First-principles data

3C-SiC (space group F-43m), interstitial B, charge +1, no free-carrier scattering, 1e20 defects/cm³ | HSE06 (partly with r2SCAN force constants) + T-matrix and Boltzmann transport (remark: the same calculation in r2SCAN missed its lab check on dopants that give free carriers; the defect's scattering is probably a little low; may not be converged in the phonon mesh; from a small supercell, whose images affect the defect strongly) | 300 K lattice thermal conductivity with phonon MFPs boundary-limited to 20 nm: 30.2 W/m·K | 300 K lattice thermal conductivity with phonon MFPs boundary-limited to 100 nm: 70.1 W/m·K | 300 K lattice thermal conductivity with phonon MFPs boundary-limited to 1000 nm: 147 W/m·K
zinc-blende InAs (space group F-43m), Sn on As's site, charge -1, no free-carrier scattering, 1e20 defects/cm³ | HSE06 (partly with r2SCAN force constants) + T-matrix and Boltzmann transport (remark: the same calculation in r2SCAN missed its lab check on dopants that give free carriers) | lattice thermal conductivity at room temperature with defect scattering from the mass difference only: 24.8 W/m·K
AlSb (space group F-43m, cubic), Ni_i, neutral, 1e20 defects/cm³ | HSE06 (partly with r2SCAN force constants) + T-matrix and Boltzmann transport (remark: the same calculation in r2SCAN missed its lab check) | lattice thermal conductivity at room temperature with defect scattering from force-constant changes only (defect mass neglected): 39.1 W/m·K
zinc-blende AsGa (space group F-43m, cubic), I_As, charge +2, no free-carrier scattering, 1e20 defects/cm³ | HSE06 (partly with r2SCAN force constants) + T-matrix and Boltzmann transport (remark: the same calculation in r2SCAN missed its lab check on dopants that give free carriers; the defect's scattering is probably a little low) | lattice thermal conductivity κL at room temperature including only the force-constant perturbation of the defect: 27.5 W/m·K
β-Ga2O3 (space group C2/m), Ca on Ga's site, octahedral Ga site, charge -1, no free-carrier scattering, 1e20 defects/cm³, axes b < c < a | r2SCAN + T-matrix and Boltzmann transport (remark: this method missed its lab check on dopants that give free carriers; the defect's scattering is probably a little low) | κph (∥ a, 300 K): 12.9 W/m·K | lattice thermal conductivity along the b axis at room temperature: 20.4 W/m·K | lattice thermal conductivity perpendicular to the ab plane at room temperature: 16.5 W/m·K
cubic diamond (C), Cr_i, neutral | PBEsol (partly with r2SCAN force constants) + T-matrix and Boltzmann transport (remark: the same calculation in r2SCAN missed its lab check; rough, as it's largely extrapolated to long waves; from a small supercell, whose images affect the defect strongly; rough, as a distortion around the defect is nearly unstable) | phonon thermal conductivity at room temperature and a defect density of 1 × 10²¹ cm⁻³: 53.4 W/m·K
cubic BN, H_i, charge +1, no free-carrier scattering, 1e20 defects/cm³ | HSE06 (partly with r2SCAN force constants) + T-matrix and Boltzmann transport (remark: the same calculation in r2SCAN missed its lab check on dopants that give free carriers; the defect's scattering is probably a little low; from a small supercell, whose images affect the defect strongly; rough, as an atom is too loosely held to be harmonic) | lattice thermal conductivity at room temperature with defect scattering from force-constant changes only (defect mass neglected): 505 W/m·K
α-Al2O3, Ag_Al, charge -2, Ag relaxed off the site, no free-carrier scattering, 1e20 defects/cm³, averaged over directions | HSE06 (partly with r2SCAN force constants) + T-matrix and Boltzmann transport (remark: the same calculation in r2SCAN missed its lab check on dopants that give free carriers; the defect's scattering is probably a little low; may not be converged in the phonon mesh) | 300 K lattice thermal conductivity with phonon MFPs boundary-limited to 20 nm: 10.1 W/m·K | 300 K lattice thermal conductivity with phonon MFPs boundary-limited to 100 nm: 15.1 W/m·K | 300 K lattice thermal conductivity with phonon MFPs boundary-limited to 1000 nm: 20.6 W/m·K
beta-N4Si3 (space group P63/m, hexagonal), Sn_Si, neutral, averaged over directions | PBEsol (partly with r2SCAN force constants) + T-matrix and Boltzmann transport (remark: the same calculation in r2SCAN missed its lab check; may not be converged in the phonon mesh; rough, as it's largely extrapolated to long waves; this method makes the pure crystal's conductivity far too high) | phonon thermal conductivity at room temperature and a defect density of 1 × 10²¹ cm⁻³: 19.7 W/m·K
GaInO4Zn (space group R3m, rhombohedral), vanadium substituting for In, ordered model, charge +2, no free-carrier scattering, averaged over directions | HSE06 (partly with r2SCAN force constants) + T-matrix and Boltzmann transport (remark: the same calculation in r2SCAN missed its lab check on dopants that give free carriers; the defect's scattering is probably a little low; the change in the bonds probably reaches beyond the atoms calculated; the real, disordered material conducts heat much less well) | phonon thermal conductivity at room temperature and a defect density of 1 × 10¹⁷ cm⁻³: 25.4 W/m·K | lattice thermal conductivity at room temperature for a defect concentration of 1 × 10¹⁸ cm⁻³: 25.2 W/m·K | phonon thermal conductivity at room temperature and a defect density of 1 × 10¹⁹ cm⁻³: 24.0 W/m·K | lattice thermal conductivity at room temperature for a defect concentration of 1 × 10²⁰ cm⁻³: 18.4 W/m·K | phonon thermal conductivity at room temperature and a defect density of 1 × 10²¹ cm⁻³: 9.39 W/m·K
zinc-blende AlAs (space group F-43m, cubic), Mo_Al, charge +1, 2 unpaired electrons, no free-carrier scattering | PBEsol (partly with r2SCAN force constants) + T-matrix and Boltzmann transport (remark: the same calculation in r2SCAN missed its lab check on dopants that give free carriers; the defect's scattering is probably a little low; leaves out scattering by the defect's spin or reorientation) | phonon thermal conductivity at room temperature and a defect density of 1 × 10¹⁷ cm⁻³: 70.4 W/m·K | lattice thermal conductivity at room temperature for a defect concentration of 1 × 10¹⁸ cm⁻³: 69.1 W/m·K | phonon thermal conductivity at room temperature and a defect density of 1 × 10¹⁹ cm⁻³: 59.6 W/m·K | lattice thermal conductivity at room temperature for a defect concentration of 1 × 10²⁰ cm⁻³: 32.9 W/m·K | phonon thermal conductivity at room temperature and a defect density of 1 × 10²¹ cm⁻³: 12.4 W/m·K
bixbyite In2O3 (space group Ia-3), Co on In's site, S6-symmetric In site, neutral, 1e20 defects/cm³ | r2SCAN + T-matrix and Boltzmann transport (remark: this method missed its lab check) | lattice thermal conductivity at room temperature with defect scattering from the mass difference only: 13.1 W/m·K | lattice thermal conductivity κL at room temperature including only the force-constant perturbation of the defect: 12.9 W/m·K
diamond cubic Si, As_i, charge +1, no free-carrier scattering | r2SCAN + T-matrix and Boltzmann transport (remark: this method missed its lab check on dopants that give free carriers; rough, as it's largely extrapolated to long waves) | phonon thermal conductivity at room temperature and a defect density of 1 × 10²¹ cm⁻³: 18.8 W/m·K
baddeleyite-type HfO2, Si_Hf, neutral, Si relaxed off the site, 1e20 defects/cm³, averaged over directions | r2SCAN + T-matrix and Boltzmann transport (remark: this method missed its lab check; the host's anharmonic force constants fit less well than usual) | lattice thermal conductivity at room temperature with defect scattering from the mass difference only: 12.2 W/m·K | lattice thermal conductivity κL at room temperature including only the force-constant perturbation of the defect: 9.29 W/m·K
wurtzite AlN (space group P63mc), vacancy on N's site, charge +1, no free-carrier scattering, 1e20 defects/cm³, averaged over directions | r2SCAN + T-matrix and Boltzmann transport (remark: this method missed its lab check on dopants that give free carriers; the defect's scattering is probably a little low; a lower structure may have been missed; this charge state may not be the stable one) | 300 K lattice thermal conductivity with phonon MFPs boundary-limited to 20 nm: 28.9 W/m·K | 300 K lattice thermal conductivity with phonon MFPs boundary-limited to 100 nm: 60.2 W/m·K | 300 K lattice thermal conductivity with phonon MFPs boundary-limited to 1000 nm: 109 W/m·K
zinc-blende InP (space group F-43m, cubic), Sc_In, neutral | PBEsol (partly with r2SCAN force constants) + T-matrix and Boltzmann transport (remark: the same calculation in r2SCAN missed its lab check) | phonon thermal conductivity at room temperature and a defect density of 1 × 10¹⁷ cm⁻³: 51.0 W/m·K | lattice thermal conductivity at room temperature for a defect concentration of 1 × 10¹⁸ cm⁻³: 49.8 W/m·K | phonon thermal conductivity at room temperature and a defect density of 1 × 10¹⁹ cm⁻³: 41.2 W/m·K | lattice thermal conductivity at room temperature for a defect concentration of 1 × 10²⁰ cm⁻³: 21.6 W/m·K | phonon thermal conductivity at room temperature and a defect density of 1 × 10²¹ cm⁻³: 8.81 W/m·K
diamond-cubic Ge (space group Fd-3m), interstitial H, charge +1, no free-carrier scattering, 1e20 defects/cm³ | r2SCAN + T-matrix and Boltzmann transport (remark: this method missed its lab check on dopants that give free carriers; rough, as an atom is too loosely held to be harmonic) | 300 K lattice thermal conductivity with phonon MFPs boundary-limited to 20 nm: 7.85 W/m·K | 300 K lattice thermal conductivity with phonon MFPs boundary-limited to 100 nm: 16.8 W/m·K | 300 K lattice thermal conductivity with phonon MFPs boundary-limited to 1000 nm: 30.9 W/m·K
B1 MgO, F_O, charge +1, no free-carrier scattering, 1e20 defects/cm³ | HSE06 (partly with r2SCAN force constants) + T-matrix and Boltzmann transport (remark: the same calculation in r2SCAN missed its lab check on dopants that give free carriers; the defect's scattering is probably a little low) | 300 K lattice thermal conductivity with phonon MFPs boundary-limited to 20 nm: 18.3 W/m·K | 300 K lattice thermal conductivity with phonon MFPs boundary-limited to 100 nm: 29.9 W/m·K | 300 K lattice thermal conductivity with phonon MFPs boundary-limited to 1000 nm: 41.0 W/m·K